Crystal & Symmetry & Method & Lowest optical phonon at the zone centre (negative if imaginary) [cm⁻¹] \\
\hline
monoclinic yttrium titanium nitride Y₅TiN₆ & C2/m & DFT (PBEsol) & 50.13 \\
CoPd2 & I4/mmm & MEAM (force field) & 158.2 \\